CrAgSeTe (R3m), +3% biaxial strain in the (0001) plane, other dimensions held by DFT-PBE => largest local magnetic moment (spin contribution) 2.831 Bohr magnetons